With MACE-MPA-0 (machine-learned potential), we obtain for Ga4B2As3Sb3 (P3m1) (+1.5% equibiaxial strain in (0001)) (remark: without LO-TO splitting) a highest phonon wavenumber at q = 0 (without LO–TO splitting) of 449 1/cm.
Calculations on MgYZn2Pb (I-4m2) with DFT-PBEsol (remark: without LO-TO splitting) yield a highest phonon wavenumber at q = 0 (without LO–TO splitting) of 265 1/cm.
Calculations on Zn2ZrO4 (Imma) with SevenNet-l3i5+D3(BJ) (machine-learned potential) (remark: without LO-TO splitting) yield a highest phonon wavenumber at q = 0 (without LO–TO splitting) of 641 1/cm.
Calculations on Hf2SnS2Se4 (P3m1) (-1% uniaxial strain along [11-20]) with rVV10 (remark: without LO-TO splitting) yield a highest phonon wavenumber at q = 0 (without LO–TO splitting) of 309 1/cm.
With vdW-DF-cx, we obtain for half-Heusler TiIrAs (F-43m) (under 2 GPa) (remark: without LO-TO splitting) a highest phonon wavenumber at q = 0 (without LO–TO splitting) of 260 1/cm.
With CHGNet 0.3.0 (machine-learned potential), we obtain for CuAgCoBr4 (I-4) (uniaxial [110] strain of +3%, laterally clamped) (remark: without LO-TO splitting) a highest phonon wavenumber at q = 0 (without LO–TO splitting) of 162 1/cm.
Calculations on Cd7Se3Te4 (R3m) with Stillinger-Weber (force field) (remark: without LO-TO splitting) yield a highest phonon wavenumber at q = 0 (without LO–TO splitting) of 243 1/cm.
With MACE-MPA-0 (machine-learned potential), we obtain for MoPAs (Cmc2_1) (-0.75% equibiaxial strain in (001)) (remark: without LO-TO splitting) a highest phonon wavenumber at q = 0 (without LO–TO splitting) of 377 1/cm.
With DFT-HSE06, we obtain for Cd3In2GaP3Se3 (Cm) (under 3 GPa) (remark: without LO-TO splitting) a highest phonon wavenumber at q = 0 (without LO–TO splitting) of 372 1/cm.
Calculations on ZnPb3S2Se2 (Pmm2) with PET-OMAD-S (machine-learned potential) (remark: without LO-TO splitting) yield a highest phonon wavenumber at q = 0 (without LO–TO splitting) of 222 1/cm.
Calculations on Ti2MnIr2CuGa2 (P-4m2) with DFT-r2SCAN (remark: without LO-TO splitting) yield a highest phonon wavenumber at q = 0 (without LO–TO splitting) of 315 1/cm.
Calculations on YCo2P2 (I4/mmm) (-2.4% equibiaxial strain in (100)) with DFT-PBEsol (remark: without LO-TO splitting) yield a highest phonon wavenumber at q = 0 (without LO–TO splitting) of 445 1/cm.